Computed values

When monoclinic Ca₂Mg₃H₂Si₂O₈ (space group P2₁/c, no. 14) is calculated with HSE, the calculated band gap Eg is 6.0 eV. When monoclinic AlP (space group P2/m, no. 10) is calculated with HSE, the calculated band gap Eg is 2.0 eV. In experiments on AlP (phase not stated), the band gap is 2.45 eV (approximate). When monoclinic Mg₃Hg₄Cd₈SnS₁₆ (space group Pm, no. 6) is calculated with HSEsol, the calculated band gap Eg is 0.9 eV. When monoclinic Si₃N₄ (space group P2/m, no. 10) is calculated with r²SCAN, the calculated band gap Eg is 3.3 eV. In experiments on Si3N4 (amorphous), the band gap is 5.0 eV (298 K). When trigonal ZnTiTeO₆ (space group P312, no. 149) is calculated with DD-r2SCANH with spin-orbit coupling, the calculated band gap Eg is 4.6 eV. We ran an optimally tuned hybrid with spin-orbit coupling on cubic K₂Sn₂O₃ and found that its calculated band gap Eg is 2.4 eV. We ran r²SCAN on BaZn2(AsO4)2 (space group R-3) and found that its calculated band gap Eg is 3.5 eV. We ran HSE on tetragonal Na₂Zn₃Sn₂S₈ (space group P-4, no. 81) and found that its calculated band gap Eg is 2.6 eV. We ran HSE on triclinic Lu₁₄Si₁₄O₄₇ (space group P1, no. 1) and found that its calculated band gap Eg is 3.2 eV. We ran r²SCAN on beta-Zn(OH)Cl and found that its calculated band gap Eg is 4.2 eV. We ran HSE on orthorhombic Al₂VO₅ (space group Cmcm, no. 63) and found that its calculated band gap Eg is 2.2 eV. We ran HSE06 with spin-orbit coupling on SiS (space group Cmcm) and found that its calculated band gap Eg is 0.7 eV. We ran r2SCANh on monoclinic ordered OsTe₁.₅Se₀.₅ (space group P2₁, no. 4) and found that its calculated band gap Eg is 0.6 eV. When tetragonal SrSnN₂ (space group I-42d, no. 122) is calculated with HSE, the calculated band gap Eg is 2.2 eV. When tetragonal Ni₁₂Cu₅Zn₅InTe₂ (space group P4/mmm, no. 123) is calculated with r²SCAN, the calculated band gap Eg is 0.0 eV. When tetragonal KGa₃F₈ (space group P4/nmm, no. 129) is calculated with HSE, the calculated band gap Eg is 4.6 eV. When hexagonal Ir₂CuC (space group P6₃/mmc, no. 194) (NM calculation) is calculated with r²SCAN, the calculated band gap Eg is 0.0 eV. When orthorhombic LiGaO₂ (space group Pnma, no. 62) is calculated with HSE, the calculated band gap Eg is 5.6 eV. As measured, LiGaO2 (Pna21) has a band gap of 5.2 eV. We ran r2SCAN+U+rVV10 on hexagonal SrTiO₃ (space group P6₃/mmc, no. 194) and found that its calculated band gap Eg is 2.4 eV. Experiment gives SrTiO3 (perovskite) a band gap of 3.2 eV (approximate value). When CaTiSiO5 (space group C2/c) is calculated with HSE, the calculated band gap Eg is 4.7 eV. We ran GGA-PBEsol on tetragonal VMo₉As₈ (space group P4/m, no. 83) and found that its calculated band gap Eg is 0.0 eV. When Pr3Ni3Sb4 (space group I-43d) is calculated with HSE (remark: 4f levels left out), the calculated band gap Eg is 0.0 eV. When Ta3P (space group I-42m) is calculated with HSE, the calculated band gap Eg is 0.0 eV. We ran r2SCANh on rhombohedral ZnNbF₆ (space group R-3, no. 148) and found that its calculated band gap Eg is 1.9 eV. We ran r²SCAN on rhombohedral Ga₃Al₂O₆(AsO₄) (space group R-3, no. 148) and found that its calculated band gap Eg is 2.6 eV. We ran HSE on Cs4AuI3 (space group P4/mmm) and found that its calculated band gap Eg is 3.3 eV. When Na2CuVO4 (space group Pc) is calculated with HSE, the calculated band gap Eg is 2.8 eV. We ran r²SCAN on monoclinic Hf₃TiO₂(AsO₄)₄ (space group Cm, no. 8) and found that its calculated band gap Eg is 3.7 eV. We ran HSE on cubic Cs₂HgSe (space group Fm-3m, no. 225) and found that its calculated band gap Eg is 2.4 eV. We ran HSE on monoclinic CaMnSiO₅ (space group C2/c, no. 15) and found that its calculated band gap Eg is 3.3 eV. When Ruddlesden-Popper Sr₃Hf₂O₇ (space group Cmc2₁, no. 36) is calculated with HSE, the calculated band gap Eg is 5.8 eV. When trigonal CdPtW₃Se₁₂ (space group P312, no. 149) is calculated with HSE06+D3, the calculated band gap Eg is 1.1 eV.